rhombohedral BaRhPt2Ga4 (R-3m); HISS; average DOS within approximately ±0.2 eV of the Fermi level 0.394 states/eV per atom
Cs2InBr5 (P4/mmm); B3LYP; B0 8 GPa
NiZnAs (P4/nmm), (001) surface, 16.6 Å film; PBEsol+DMFT; long-time d-shell moment in the paramagnet (maximum over sites) 0.083 μB; max. instantaneous d moment 0.957 μB; quasiparticle mass enhancement 1/Z 1.224
Pd3TeS2 (R32); r2SCAN; ρ_calc 7.785 g/cc; nearest-neighbor distance averaged over all atoms 2.548 Å; a-axis length 6.617 Å; c 17.25 Å; average distance between Te and its 6 nearest neighbours 2.706 Å; average distance between S and its 6 nearest neighbours 2.601 Å
MoVS3Se (Pmm2), neutral V vacancy (next to 2 S and 4 Se), 24-atom cell, from the pure elements; r2SCAN (remark: doubtful: it includes the strain energy of another functional's geometry); formation energy E_f 5.15 eV
hexagonal Au3Ag2In3 (P63/mcm), Cd-on-Ag substitution, substitution level 1/8; LDA; average DOS within approximately ±0.4 eV of the Fermi level 0.296 states/eV per atom
orthorhombic K3Na2I5 (100) (Immm), 9.5 Å thick film; r2SCAN; computed band-gap energy 4.04 eV
cubic Cs3IrH6 (110) (Fm-3m), 6.3 Å thick film; TM (remark: doubtful: it includes the strain energy of another functional's geometry); E_surf 0.31 J m-2